Crystal & Symmetry & System & Theory & Remark & Result \\
\hline
orthorhombic PuBr3 & Cmcm, no. 63 & 2D form, 1-layer & optPBE-vdW & doubtful & electron work function 5.76 eV \\
hexagonal Hf4SnC2As & P-6m2, no. 187 & neutral vacant arsenic site (VAs), 32-site supercell & GGA-PBEsol & doubtful: the average over energy may be far from the value at the Fermi level itself, and can even change the other way & density of states within about 0.4 eV of the Fermi energy 0.337 states/eV per atom \\
In2Ga2P3As & P1 & - & TASK & - & calculated largest eigenvalue gap in the neighborhood of the Fermi level 1.266 eV; calculated energy gap between occupied and unoccupied states 1.266 eV \\
(1 0 0) monoclinic Mg3MoN4 surface & C2/m, no. 12 & film thickness 9.0 Å & HSE & - & E_vac − E_CBM 2.00 eV \\
In5Sn2Bi4 & P2/m & neutral In vacancy (site 2 of 3), 33-atom cell, from the pure elements & MACE-MPA-0 (machine-learned potential) & - & defect formation energy 0.19 eV \\
wolframite-type MgMoO4 & P2/c, no. 13 & substitutional arsenic impurity at the molybdenum site (AsMo), substituted fraction x = 1/4 & GGA-PBEsol & - & M_tot per cell 1 μ_B; largest atomic spin magnetic moment 0.281 μ_B \\
(1 0 0) tetragonal LaPdNiSb2 surface & P4/nmm, no. 129 & film thickness 9.1 Å & GGA-PBEsol & - & surface energy per unit area 0.97 J/m2 \\
D022 TiAl3 & - & - & GGA-PBEsol & - & density of states within about 0.4 eV of the Fermi energy 0.466 states/eV per atom \\
trigonal HfZr2C3 & P-3m1, no. 164 & - & HSE & - & calculated VBM–CBM gap 0.00 eV \\
(1 0 1) tetragonal TaAu surface & P4/mmm, no. 123 & film thickness 11.8 Å & r²SCAN & - & density of states within about 0.2 eV of the Fermi energy 0.682 states/eV per atom \\
Mg3Rh3In & R-3m & neutral Rh-on-Mg antisite, 28-atom cell, from the pure elements & HSE & doubtful: it includes the strain energy of another functional's geometry & defect formation energy 2.23 eV \\
tetragonal Fe2Pt & I41/amd, no. 141 & - & r²SCAN & - & magnetic moment 2.13 μ_B/atom \\
(11-20) rhombohedral InGaO2 surface & R-3m, no. 166 & film thickness 9.0 Å & DFT-LDA & - & electron work function 4.72 eV \\
YRhZn & - & film, in (10-10) orientation,, film thickness ~12 Å, plane indexed on the ordered lattice, Co replacing the outermost Rh atoms & HISS+SOC & - & density of states within about 0.2 eV of the Fermi energy 0.317 states/eV per atom \\
rhombohedral CdZn3Te4 & R3m, no. 160 & substitutional indium impurity at the cadmium site (InCd), substituted fraction x = 1/4 & r²SCAN & - & length of lattice vector a 4.394 Å; lattice constant c 43.79 Å; mean distance between the dopant and its 4 nearest neighbours 2.897 Å; atomic volume change ΔΩ/Ω0 1.114 % \\
(1 0 0) orthorhombic TaPd3 surface & Pmmn, no. 59 & film thickness 9.1 Å & rev-vdW-DF2 & doubtful: it includes the strain energy of another functional's geometry & surface energy per unit area 2.15 J/m2 \\
rhombohedral CdSnCl6 & R-3, no. 148 & - & optB86b-vdW & - & effective mass of electrons 0.47 m_0 \\
Ru2NiCuAl2 & P4mm & neutral Ni-on-Al antisite (8-fold site), 24-atom cell & r²SCAN & - & average outward breathing displacement of the defect's nearest neighbours -0.006 Å; maximum host-atom displacement Δr_max 0.097 Å \\
rhombohedral LaYO2 & R-3m, no. 166 & substitutional titanium impurity at the yttrium site (TiY), substituted fraction x = 1/7 & GGA-PBEsol & - & length of lattice vector a 3.814 Å; lattice constant c 19.05 Å; mean distance between the dopant and its 2 nearest neighbours 1.895 Å; atomic volume change ΔΩ/Ω0 -1.626 % \\
HfTi2VN4 & P4mm & neutral N vacancy (next to 1 Hf, 1 Ti and 4 V), 32-atom cell & HSE & - & density of states within about 0.4 eV of the Fermi energy 0.313 states/eV per atom \\
tetragonal HfSn2SiO8 & I-4m2, no. 119 & neutral vacant tin site (VSn) (8-fold site), 48-atom cell, μi = μi(pure element) & r2SCAN-L & doubtful: it includes the strain energy of another functional's geometry & defect formation energy 11.23 eV \\
monoclinic SrCaYAgSe4 & P2/m, no. 10 & - & GGA-PBEsol & - & ΔHf -1.58 eV atom⁻¹ \\
(1 1 0) tetragonal Nb5Mo4Co surface & P4/mmm, no. 123 & film thickness 9.0 Å & r²SCAN & - & surface energy per unit area 2.46 J/m2 \\
orthorhombic Ga2TaSbO8 & Cmmm, no. 65 & substitutional tin impurity at the gallium site (SnGa), substituted fraction x = 1/8 & HSE & doubtful & M_tot per cell 0.000 μ_B; largest atomic spin magnetic moment 0.000 μ_B \\
Hf6PtP2 & P-62m & (10-10) surface, 19.0 Å film & HSE & - & density of states within about 0.2 eV of the Fermi energy 0.456 states/eV per atom \\
(1 0 0) monoclinic Sc5AsTe5 surface & C2/m, no. 12 & film thickness 12.0 Å & GGA-PBEsol & - & surface energy per unit area 1.03 J/m2 \\
trigonal PbRuTeO6 & P312, no. 149 & - & MACE-MPA-0 (machine-learned potential) & - & G_VRH 36.55 GPa; Hill-averaged Young's modulus 94.93 GPa; C11 161.4 GPa; C12 77.90 GPa; C13 44.52 GPa; C33 92.56 GPa \\
trigonal Ba3CaFe2O9 & P-3m1, no. 164 & substitutional indium impurity at the iron site (InFe), substituted fraction x = 1/4 & r²SCAN & - & length of lattice vector a 5.735 Å; lattice constant c 7.250 Å; mean distance between the dopant and its 6 nearest neighbours 2.133 Å; atomic volume change ΔΩ/Ω0 4.928 % \\
rhombohedral Sn2Si5C6Ge & R3m, no. 160 & - & HSEsol & - & density of states within about 0.4 eV of the Fermi energy 0.075 states/eV per atom \\
tetragonal Co2AuTe4 & I41/amd, no. 141 & - & r²SCAN & - & density of states within about 0.4 eV of the Fermi energy 0.343 states/eV per atom \\
hexagonal HfTa3C2 & P63/mmc, no. 194 & neutral vacant hafnium site (VHf), 48-atom cell, μi = μi(pure element) & HSE & doubtful: it includes the strain energy of another functional's geometry & defect formation energy 3.25 eV \\
PtSbSe & Pmn21 & (010) surface, 5.2 Å film & HSEsol & - & calculated VBM–CBM gap 0.00 eV \\